With PBE0-D3(BJ)//ωB97X-D3(BJ), we obtain for the gas-phase silylation Pt(MeCp)(CH3)3 + Si2Cl6 → Pt(SiCl3)(MeCp)(CH3)2 + SiCl3CH3 (remark: not checked against measurements) a heat of reaction ΔH at 298 K of -170.1 kJ/mol.
With r2SCAN-D4//ωB97X-D3(BJ), we obtain for the insertion channel of the gas-phase GeH$_{2}$ + InCl$_{3}$ reaction leading to In(GeH$_{2}$Cl)Cl$_{2}$ a heat of reaction ΔH at 298 K of -201.6 kJ/mol.
Calculations on gas-phase ligand exchange between Rh(CH$_{2}$CHCH$_{2}$)$_{3}$ and GeH$_{4}$ to form RhH(CH$_{2}$CHCH$_{2}$)$_{2}$ and GeH$_{3}$CH$_{2}$CHCH$_{2}$ with r2SCAN-D4//ωB97X-D3(BJ) (remark: not checked against measurements) yield a heat of reaction ΔH at 298 K of 40.8 kJ/mol.
Calculations on the gas-phase reaction Mo(MeCp)(CO)(NO) + SiF(OH)(OSiH3)2 → MoH(OSiF(OSiH3)2)(MeCp)(CO)(NO) (second reactant: a molecular model of a silanol beside a fluoride; surface modeled: silica) with r2SCAN-D4//ωB97X-D3(BJ) (remark: not checked against measurements; the path may end in a higher isomer of the product) yield a heat of reaction ΔH at 298 K of -139.4 kJ/mol.
Calculations on the gas-phase protolysis NbCp(CO)4 + CH3OH → Nb(CH3O)(CO)4 + CpH with PW6B95-D3(BJ)//ωB97X-D3(BJ) (remark: the same calculation in ωB97M-V missed its lab check on transition metals' reaction enthalpies) yield a heat of reaction ΔH at 298 K of 136.3 kJ/mol.
With CCSD(T)//ωB97X-D3(BJ), we obtain for the insertion channel of the gas-phase SiHCl + Ta(CH$_{3}$)$_{3}$Cl$_{2}$ reaction leading to Ta(SiHCl$_{2}$)(CH$_{3}$)$_{3}$Cl (remark: the same calculation in ωB97M-V missed its lab check on transition metals' reaction enthalpies) a heat of reaction ΔH at 298 K of -118.2 kJ/mol.
Calculations on the gas-phase protolysis W(CH3)6 + N2H4 → W(NH2NH)(CH3)5 + CH4 with PBE0-D3(BJ)//ωB97X-D3(BJ) (remark: the same calculation in ωB97M-V missed its lab check on transition metals' reaction enthalpies) yield a heat of reaction ΔH at 298 K of -123.8 kJ/mol.
Calculations on the gas-phase ligand exchange MoCp2Cl2 + Al(CH3)3 → Mo(CH3)Cp2Cl + Al(CH3)2Cl with ωB97M-V//ωB97X-D3(BJ) (remark: not checked against measurements) yield a heat of reaction ΔH at 298 K of -50.1 kJ/mol, a reaction Gibbs free energy (T = 100 °C, p = 1 bar) of -46.3 kJ/mol, a reaction Gibbs free energy (T = 200 °C, p = 1 bar) of -45.6 kJ/mol, a reaction Gibbs free energy (T = 300 °C, p = 1 bar) of -45.0 kJ/mol and a reaction Gibbs free energy (T = 400 °C, p = 1 bar) of -44.4 kJ/mol.
With PBE0-D3(BJ)//ωB97X-D3(BJ), we obtain for the gas-phase reaction Hf(CH3O)(MeCp)2(CH3) + Si(O)(OSiH3)2 → Hf(OSi(OCH3)(OSiH3)2)(MeCp)2(CH3) (second reactant: a molecular model of a silanone, which is an Si=O; surface modeled: silica) (remark: not checked against measurements) a heat of reaction ΔH at 298 K of -348.9 kJ/mol.
With r2SCAN-D4//ωB97X-D3(BJ), we obtain for the homogeneous gas-phase protolytic reaction between AlFI$_{2}$ and HI producing AlI$_{3}$ and HF a heat of reaction ΔH at 298 K of 38.0 kJ/mol.
Calculations on the gas-phase protolysis Cu(iPr-amd) + CH3CH(CH3)OH → Cu(CH3CH(CH3)O) + HiPr-amd (HiPr-amd: N,N'-diisopropylacetamidine, iPr-amd: N,N'-diisopropylacetamidinate) with ωB97M-V//ωB97X-D3(BJ) (remark: this method missed its lab check on transition metals' reaction enthalpies) yield a heat of reaction ΔH at 298 K of 50.1 kJ/mol, a reaction Gibbs free energy (T = 100 °C, p = 1 bar) of 47.8 kJ/mol, a reaction Gibbs free energy (T = 200 °C, p = 1 bar) of 47.3 kJ/mol, a reaction Gibbs free energy (T = 300 °C, p = 1 bar) of 46.9 kJ/mol and a reaction Gibbs free energy (T = 400 °C, p = 1 bar) of 46.5 kJ/mol.
Calculations on gas-phase ligand exchange between WH$_{2}$(O)F$_{2}$ and SiH$_{4}$ to form WH$_{3}$(O)F and SiH$_{3}$F with ωB97M-V//ωB97X-D3(BJ) (remark: not checked against measurements) yield a heat of reaction ΔH at 298 K of -33.5 kJ/mol, a reaction Gibbs free energy (T = 100 °C, p = 1 bar) of -38.4 kJ/mol, a reaction Gibbs free energy (T = 200 °C, p = 1 bar) of -39.6 kJ/mol, a reaction Gibbs free energy (T = 300 °C, p = 1 bar) of -40.8 kJ/mol and a reaction Gibbs free energy (T = 400 °C, p = 1 bar) of -41.9 kJ/mol.